Q: What does HISS give for one added water molecule (whole or as two hydroxyls) in amorphous In-Ga oxide (In:Ga = 1:1) (at a site beside a void where it rests at charge 0 as two hydroxyls, with O bonded to In at 2.16 Å, In at 2.16 Å, Ga at 2.17 Å, and O bonded to Ga at 2.09 Å, In at 2.18 Å) (remark: a learned potential made the glass; not checked against measurements, and a related check on crystals missed; one site in one model)?
A: The energy of the hydroxyl pair with respect to the undissociated molecule is -0.05 eV.

Task: estimate the HSE06 (relaxed in HSE06) result for one added water molecule (whole or as two hydroxyls) in amorphous In-Zn oxide (In:Zn = 1:2) (at a site beside a void where it rests at charge 0 as two hydroxyls, with O bonded to Zn at 2.07 Å, Zn at 2.09 Å, In at 2.19 Å, and O bonded to Zn at 2.17 Å, In at 2.20 Å, Zn at 2.21 Å) (remark: a learned potential made the glass; not checked against measurements, and a related check on crystals missed; one site in one model).
Answer: energy of the hydroxyl pair with respect to the undissociated molecule -0.62 eV

Task: estimate the DD-PBE0 result for incorporated water (one molecule, as H2O or two hydroxyls) in low-density InGaZnO4 glass (ρ = 5.53 g·cm⁻³) (at a site beside a void where it rests at charge 0 as two hydroxyls, with O bonded to Ga at 1.97 Å, In at 2.15 Å, and O bonded to Ga at 1.93 Å, In at 2.16 Å) (remark: a learned potential made the glass; not checked against measurements, and a related check on crystals missed; one site in one model).
Answer: energy of the hydroxyl pair with respect to the undissociated molecule -0.06 eV

Task: estimate the HSE06 result for one added water molecule (whole or as two hydroxyls) in amorphous In-Ga-Zn oxide (In:Ga:Zn = 1:2:1) (at a site beside a void where it rests at charge 0 as two hydroxyls, with O bonded to Ga at 1.94 Å, Zn at 2.23 Å, In at 2.29 Å, and O bonded to Ga at 2.10 Å, Ga at 2.13 Å, Zn at 2.44 Å) (remark: a learned potential made the glass; not checked against measurements, and a related check on crystals missed; one site in one model).
Answer: energy of the hydroxyl pair with respect to the undissociated molecule -0.04 eV